V$_2$O$_3$(SeO$_3$)$_2$ in No. 14 by r²SCAN shifted to the HSE06 gap -> direct optical absorption onset E$_{onset}$ at 1 μm⁻¹ 3.26 eV, calculated absorption onset relative to the band gap 0.05 eV, direct optical absorption onset E$_{onset}$ at 10 μm⁻¹ 3.46 eV, absorption coefficient at 589 nm from direct transitions 0.00 per μm, ideal solar cell efficiency for a 0.5 μm thick absorber with direct absorption only 2.5 %
BaGa2O4 in Cmc21 by r²SCAN shifted to the HSE06 gap -> direct optical absorption onset E$_{onset}$ at 1 μm⁻¹ 4.96 eV, calculated absorption onset relative to the band gap 0.03 eV, direct optical absorption onset E$_{onset}$ at 10 μm⁻¹ 5.61 eV, absorption coefficient at 589 nm from direct transitions 0.00 per μm, ideal solar cell efficiency for a 0.5 μm thick absorber with direct absorption only 0.0 %
NZP-type rubidium zirconium phosphate by r²SCAN shifted to the HSE06 gap -> direct optical absorption onset E$_{onset}$ at 1 μm⁻¹ 6.48 eV, calculated absorption onset relative to the band gap 0.15 eV, direct optical absorption onset E$_{onset}$ at 10 μm⁻¹ 6.60 eV, absorption coefficient at 589 nm from direct transitions 0.00 per μm, ideal solar cell efficiency for a 0.5 μm thick absorber with direct absorption only 0.0 %
FrCuBr$_2$ (francium copper bromide) in No. 84 by r²SCAN+rVV10 shifted to the HSE06 gap -> direct optical absorption onset E$_{onset}$ at 1 μm⁻¹ 3.68 eV, calculated absorption onset relative to the band gap 0.38 eV, direct optical absorption onset E$_{onset}$ at 10 μm⁻¹ 4.91 eV, absorption coefficient at 589 nm from direct transitions 0.00 per μm, ideal solar cell efficiency for a 0.5 μm thick absorber with direct absorption only 1.2 %
CsTl2ClF2 in P21/m by r²SCAN+rVV10 shifted to the HSE06 gap -> direct optical absorption onset E$_{onset}$ at 1 μm⁻¹ 4.42 eV, calculated absorption onset relative to the band gap 0.37 eV, direct optical absorption onset E$_{onset}$ at 10 μm⁻¹ 4.49 eV, absorption coefficient at 589 nm from direct transitions 0.00 per μm, ideal solar cell efficiency for a 0.5 μm thick absorber with direct absorption only 0.0 %
BaB$_2$S$_4$ in No. 167 by r²SCAN+rVV10 shifted to the HSE06 gap -> direct optical absorption onset E$_{onset}$ at 1 μm⁻¹ 3.99 eV, calculated absorption onset relative to the band gap 0.10 eV, direct optical absorption onset E$_{onset}$ at 10 μm⁻¹ 4.11 eV, absorption coefficient at 589 nm from direct transitions 0.00 per μm, ideal solar cell efficiency for a 0.5 μm thick absorber with direct absorption only 0.0 %
LiFeBr4 in I-4 by r²SCAN+U+rVV10 shifted to the HSE06 gap -> direct optical absorption onset E$_{onset}$ at 1 μm⁻¹ 3.09 eV, calculated absorption onset relative to the band gap 0.11 eV, direct optical absorption onset E$_{onset}$ at 10 μm⁻¹ 3.18 eV, absorption coefficient at 589 nm from direct transitions 0.00 per μm, ideal solar cell efficiency for a 0.5 μm thick absorber with direct absorption only 3.5 %
CaZn$_2$WN$_4$ (calcium zinc tungsten nitride) in No. 31 by r²SCAN shifted to the HSE06 gap -> direct optical absorption onset E$_{onset}$ at 1 μm⁻¹ 4.00 eV, calculated absorption onset relative to the band gap 0.53 eV, direct optical absorption onset E$_{onset}$ at 10 μm⁻¹ 4.07 eV, absorption coefficient at 589 nm from direct transitions 0.00 per μm, ideal solar cell efficiency for a 0.5 μm thick absorber with direct absorption only 0.0 %
KGdSiS4 in P21 by r²SCAN+rVV10 shifted to the HSE06 gap -> direct optical absorption onset E$_{onset}$ at 1 μm⁻¹ 3.87 eV, calculated absorption onset relative to the band gap 0.11 eV, direct optical absorption onset E$_{onset}$ at 10 μm⁻¹ 4.51 eV, absorption coefficient at 589 nm from direct transitions 0.00 per μm, ideal solar cell efficiency for a 0.5 μm thick absorber with direct absorption only 0.1 %
Ba$_3$Ce$_2$(CO$_3$)$_5$F$_2$ in No. 12 by r²SCAN+U shifted to the HSE06 gap -> direct optical absorption onset E$_{onset}$ at 1 μm⁻¹ 6.55 eV, calculated absorption onset relative to the band gap 1.84 eV, direct optical absorption onset E$_{onset}$ at 10 μm⁻¹ 8.59 eV, absorption coefficient at 589 nm from direct transitions 0.00 per μm, ideal solar cell efficiency for a 0.5 μm thick absorber with direct absorption only 0.0 %
ordered Rb$_{0.5}$Li$_{0.5}$BiMo$_2$O$_8$ in No. 15 by r²SCAN shifted to the HSE06 gap + SOC -> direct optical absorption onset E$_{onset}$ at 1 μm⁻¹ 3.73 eV, calculated absorption onset relative to the band gap 0.01 eV, direct optical absorption onset E$_{onset}$ at 10 μm⁻¹ 3.78 eV, absorption coefficient at 589 nm from direct transitions 0.00 per μm, ideal solar cell efficiency for a 0.5 μm thick absorber with direct absorption only 0.5 %
C$_8$H$_{10}$N$_4$O$_4$ in No. 2 by r²SCAN+rVV10 shifted to the HSE06 gap -> direct optical absorption onset E$_{onset}$ at 1 μm⁻¹ 3.77 eV, calculated absorption onset relative to the band gap 0.03 eV, direct optical absorption onset E$_{onset}$ at 10 μm⁻¹ 3.98 eV, absorption coefficient at 589 nm from direct transitions 0.00 per μm, ideal solar cell efficiency for a 0.5 μm thick absorber with direct absorption only 0.4 %
Na$_2$CoAuO$_4$ (sodium cobalt gold oxide) in No. 38 by r²SCAN+U shifted to the HSE06 gap -> direct optical absorption onset E$_{onset}$ at 1 μm⁻¹ 3.85 eV, calculated absorption onset relative to the band gap 0.32 eV, direct optical absorption onset E$_{onset}$ at 10 μm⁻¹ 4.09 eV, absorption coefficient at 589 nm from direct transitions 0.00 per μm, ideal solar cell efficiency for a 0.5 μm thick absorber with direct absorption only 0.3 %
ordered KI$_{0.5}$Cl$_{0.5}$ in No. 166 by r²SCAN+rVV10 shifted to the HSE06 gap -> direct optical absorption onset E$_{onset}$ at 1 μm⁻¹ 4.97 eV, calculated absorption onset relative to the band gap 0.07 eV, direct optical absorption onset E$_{onset}$ at 10 μm⁻¹ 6.23 eV, absorption coefficient at 589 nm from direct transitions 0.00 per μm, ideal solar cell efficiency for a 0.5 μm thick absorber with direct absorption only 0.0 %
Cs$_4$PbO$_4$ (cesium lead oxide) in No. 14 by r²SCAN+rVV10 shifted to the HSE06 gap -> direct optical absorption onset E$_{onset}$ at 1 μm⁻¹ 3.58 eV, calculated absorption onset relative to the band gap 0.20 eV, direct optical absorption onset E$_{onset}$ at 10 μm⁻¹ 3.94 eV, absorption coefficient at 589 nm from direct transitions 0.00 per μm, ideal solar cell efficiency for a 0.5 μm thick absorber with direct absorption only 0.9 %
Rb$_2$GaNpCl$_6$ (rubidium gallium neptunium chloride) in No. 2 by r²SCAN+rVV10 shifted to the HSE06 gap -> direct optical absorption onset E$_{onset}$ at 1 μm⁻¹ 3.80 eV, calculated absorption onset relative to the band gap 0.27 eV, direct optical absorption onset E$_{onset}$ at 10 μm⁻¹ 4.75 eV, absorption coefficient at 589 nm from direct transitions 0.00 per μm, ideal solar cell efficiency for a 0.5 μm thick absorber with direct absorption only 0.3 %
ZnTiF6 in R-3 by r²SCAN shifted to the HSE06 gap -> direct optical absorption onset E$_{onset}$ at 1 μm⁻¹ 6.58 eV, calculated absorption onset relative to the band gap 0.03 eV, direct optical absorption onset E$_{onset}$ at 10 μm⁻¹ 6.62 eV, absorption coefficient at 589 nm from direct transitions 0.00 per μm, ideal solar cell efficiency for a 0.5 μm thick absorber with direct absorption only 0.0 %
delafossite KErSe$_2$ by r²SCAN+rVV10 shifted to the HSE06 gap (remark: 4f levels left out) -> direct optical absorption onset E$_{onset}$ at 1 μm⁻¹ 3.70 eV, calculated absorption onset relative to the band gap 0.95 eV, direct optical absorption onset E$_{onset}$ at 10 μm⁻¹ 3.76 eV, absorption coefficient at 589 nm from direct transitions 0.00 per μm, ideal solar cell efficiency for a 0.5 μm thick absorber with direct absorption only 0.4 %
CsNa$_2$Li$_4$B$_7$O$_{14}$ in No. 2 by r²SCAN shifted to the HSE06 gap -> direct optical absorption onset E$_{onset}$ at 1 μm⁻¹ 7.09 eV, calculated absorption onset relative to the band gap 0.51 eV, direct optical absorption onset E$_{onset}$ at 10 μm⁻¹ 8.44 eV, absorption coefficient at 589 nm from direct transitions 0.00 per μm, ideal solar cell efficiency for a 0.5 μm thick absorber with direct absorption only 0.0 %
C$_2$H$_6$Cd$_3$I$_6$N$_2$O$_2$ in No. 58 by r²SCAN+rVV10 shifted to the HSE06 gap -> direct optical absorption onset E$_{onset}$ at 1 μm⁻¹ 3.83 eV, calculated absorption onset relative to the band gap 0.48 eV, direct optical absorption onset E$_{onset}$ at 10 μm⁻¹ 4.26 eV, absorption coefficient at 589 nm from direct transitions 0.00 per μm, ideal solar cell efficiency for a 0.5 μm thick absorber with direct absorption only 0.5 %
RbTlCaBr$_4$ (rubidium thallium calcium bromide) in No. 107 by r²SCAN+rVV10 shifted to the HSE06 gap -> direct optical absorption onset E$_{onset}$ at 1 μm⁻¹ 5.11 eV, calculated absorption onset relative to the band gap 0.04 eV, direct optical absorption onset E$_{onset}$ at 10 μm⁻¹ 5.25 eV, absorption coefficient at 589 nm from direct transitions 0.00 per μm, ideal solar cell efficiency for a 0.5 μm thick absorber with direct absorption only 0.0 %
RaAl(BO$_3$)F$_2$ in No. 176 by r²SCAN shifted to the HSE06 gap -> direct optical absorption onset E$_{onset}$ at 1 μm⁻¹ 8.44 eV, calculated absorption onset relative to the band gap 0.70 eV, direct optical absorption onset E$_{onset}$ at 10 μm⁻¹ 9.15 eV, absorption coefficient at 589 nm from direct transitions 0.00 per μm, ideal solar cell efficiency for a 0.5 μm thick absorber with direct absorption only 0.0 %
C$_9$H$_{11}$Br$_2$NO$_5$ in No. 2 by r²SCAN+rVV10 shifted to the HSE06 gap -> direct optical absorption onset E$_{onset}$ at 1 μm⁻¹ 4.34 eV, calculated absorption onset relative to the band gap 0.10 eV, direct optical absorption onset E$_{onset}$ at 10 μm⁻¹ 6.06 eV, absorption coefficient at 589 nm from direct transitions 0.00 per μm, ideal solar cell efficiency for a 0.5 μm thick absorber with direct absorption only 0.0 %
Rb$_2$S$_5$ (rubidium pentasulfide) in No. 19 by r²SCAN+rVV10 shifted to the HSE06 gap -> direct optical absorption onset E$_{onset}$ at 1 μm⁻¹ 2.81 eV, calculated absorption onset relative to the band gap 0.09 eV, direct optical absorption onset E$_{onset}$ at 10 μm⁻¹ 3.13 eV, absorption coefficient at 589 nm from direct transitions 0.00 per μm, ideal solar cell efficiency for a 0.5 μm thick absorber with direct absorption only 6.6 %